First-principles data

AlN(0001) surface with 3/4 ML NH$_{2}$ and 1/4 ML NH$_{3}$ atop Al, after substitution of Br for 3.0 NH$_{2}$ per nm², 1.00 nm² cell | r²SCAN+rVV10 (remark: a rebuilt layer, which a real surface needn't reach; the polar slab has an unscreened field) | Q$_{Bader}$ (mean) of added Br bound to 1 Al -0.80 e | mean Br-Al bond length for added Br bonded to 1 Al 2.362 Å
amorphous InGaZnO$_{4}$ quenched at 270 K/ps, Ga atom (bonded to 4 O; 3.32 Å from the defect) at an O vacancy holding two H (charge +2; as one H on metal and a hydroxyl; the missing O was bonded to 3 Zn; nearest metals Zn at 1.8 Å, Zn at 2.2 Å, Zn at 2.5 Å, Zn at 3.2 Å and In at 3.7 Å) | LAK on r²SCAN geometries (remark: such values missed their lab check; a learned potential made the glass) | NQCC C_Q for Ga-71 15.8 MHz
clean Cu(111), ordered monolayer of the thiol C11H24S (R-SH → RS* + ½ H2, R = undecyl), 3.64 molecules per nm², 1 per cell | r²SCAN+rVV10 on rev-vdW-DF2 geometries (remark: not checked against measurements; without the metal adatoms that real thiolates bind) | energy change per molecule on reaction of the gas with the uncoated surface (negative if energy is released) -2.28 eV
the reaction dmbd* + O* → CH3C(CH)C(CH2)CH3* + OH* on Ru(0001), dmbd: 2,3-dimethylbutadiene | harmonic transition-state theory on rev-vdW-DF2 (remark: this method missed its lab check on barriers) | log10 of the site-normalized forward rate constant in s⁻¹ at unit coverages, 200 °C 0.5 | log10 of the site-normalized forward rate constant in s⁻¹ at unit coverages, 300 °C 2.8 | log10 of the site-normalized forward rate constant in s⁻¹ at unit coverages, 400 °C 4.4 | base-10 logarithm of the per-site reverse rate constant in s⁻¹ at 300 °C and unit coverages 4.8